DFT results

tetragonal NbAl₂Mn₃ intermetallic [P4/mmm, No. 123] by DFT (PBEsol) (remark: without LO-TO splitting) → highest phonon wavenumber at q = 0 (without LO–TO splitting) 338 cm⁻¹
tetragonal TaAg₂In intermetallic [P4mm, No. 99] by MS1 → E_form 0.11 eV atom⁻¹
trigonal magnesium beryllium cadmium telluride (MgBe₄CdTe₆) [P3, No. 143] by DFT (PBEsol) → direction-averaged hole mass mh (harmonic mean) 0.362 mₑ, Hill shear modulus 24.90 GPa, E_VRH 64.17 GPa, highest zone-center phonon frequency of the computed cell 475.6 cm⁻¹, mixing energy relative to Be₅CdTe₆ and Mg₅CdTe₆ in the P31m structure 41.32 meV atom⁻¹, Hill-averaged Poisson ratio 0.288
rhombohedral yttrium indium aluminum nitride (Y₂In₂AlN₅) [R-3m, No. 166], shear strain of +4.5% between the [0001] and [11-20] directions by DFT (r2SCAN) → lowest zone-center optical phonon frequency (negative if imaginary) 74.35 cm⁻¹, average high-frequency dielectric constant 7.793, long-wavelength refractive index n∞ averaged over polarisation directions 2.792
NiCuAl2 [P-6m2] by r2SCAN+rVV10 → density of states within about 0.2 eV of the Fermi energy 0.367 states/eV per atom, ⟨vF⟩ 5.994 10⁵ m/s, direction-averaged Drude plasma frequency 6.128 eV, unscreened plasma energy in the basal plane 5.419 eV, intraband plasma frequency ωp (E ∥ c) 7.344 eV, direction-averaged ρλ 10.28 10⁻¹⁶ Ω m²
Pd3Au [Cmmm] by r2SCAN+SOC → V/N 15.5 Å³ per atom
hexagonal zirconium nitride (ZrN) [P-62m, No. 189], +2.4% (0001) biaxial strain, out-of-plane dimension fixed by hybrid DFT (HSE06) → lowest zone-center optical phonon frequency (negative if imaginary) 107.8 cm⁻¹
monoclinic copper mercury aluminum telluride (CuHg₂AlTe₄) [Cm, No. 8] by DFT (PBEsol) → compression modulus 45 GPa
cubic Sc₂NiZn intermetallic [Fm-3m, No. 225] by optB88-vdW → E_form -0.46 eV atom⁻¹
Si4C3Ge [P-43m], at 1.5 GPa by DFT (r2SCAN) → density of states within about 0.2 eV of the Fermi energy 0.115 states/eV per atom
monoclinic CSSeTa₂ [Cm, No. 8] by DFT (LDA) → density of states within about 0.4 eV of the Fermi energy 0.222 states/eV per atom
BiSbTe3 [C2/m] by rVV10 → highest zone-center phonon frequency of the computed cell 149.0 cm⁻¹, mixing energy relative to Sb₂Te₃ and Bi₂Te₃ in the P-3m1 structure 1.051 meV atom⁻¹
monoclinic As₄Br₃ISe₄ [Cm, No. 8] by rVV10 → V/N 28.3 Å³ per atom
Be2Mg2Se3Te [R3m], -1% uniaxial strain along [1-100] by DFT (PBEsol) → lowest zone-center optical phonon frequency (negative if imaginary) 20.17 cm⁻¹
Ga4AlSb3As2 [Imm2] by DFT (r2SCAN) (remark: without LO-TO splitting) → highest phonon wavenumber at q = 0 (without LO–TO splitting) 327 cm⁻¹
orthorhombic Ba₃SSe₃Sr [Pmmm, No. 47] by PET-MAD-S 1.6 (machine-learned potential) → shear sound speed (polycrystalline) 2.389 km s⁻¹, elastic-constant Debye temperature TD 243.0 K